First-principles data

- Al6AgCuNb4 [C2/m]: MACE-MPA-0 (machine-learned potential) energy of formation -0.3 eV per atom
- CuAgBa2As2 [P-6m2]: PBEsol+D3(BJ) energy of formation -0.8 eV per atom
- Nb3B2 [P4/mbm]: HSE06 energy of formation -0.8 eV per atom
- HfTi2GeC4 [P3m1]: HSE06 (remark: doubtful: it includes the strain energy of another functional's geometry) energy of formation -0.1 eV per atom
- Hg4BeSe5 [I-4]: r2SCAN+D3(BJ) (remark: doubtful: it includes the strain energy of another functional's geometry) energy of formation -0.3 eV per atom
- Al2SiGeTe6 [Cm]: LDA energy of formation -0.3 eV per atom
- InZr4AgC2 [P-6m2]: LDA energy of formation -0.6 eV per atom
- B3AlAsSb3 [R3m]: PBEsol energy of formation 0.4 eV per atom
- InGa4PBi4 [R3m]: r²SCAN energy of formation 0.0 eV per atom
- Ag2AuTi [I4/mmm]: PBEsol energy of formation -0.1 eV per atom
- ZrTi3Ta4Si4 [Amm2]: optB86b-vdW (remark: doubtful: it includes the strain energy of another functional's geometry) energy of formation -0.6 eV per atom
- Cs2Au2Zn2Te3Se [Cm]: BEEF-vdW energy of formation -0.7 eV per atom
- Li3PO4 [P-3m1]: r²SCAN (remark: doubtful: it includes the strain energy of another functional's geometry) energy of formation -2.6 eV per atom [measured: Li3PO4 (phase not stated): formation enthalpy -2095.8 kJ/mol (298.15 K)]
- Au3Sr2Si [R-3m]: r2SCAN-L energy of formation -0.5 eV per atom
- Cs3RbTl2In2Te4 [Pm]: LDA energy of formation -0.6 eV per atom
- RhYTe [F-43m]: RPA@r2SCAN energy of formation -1.2 eV per atom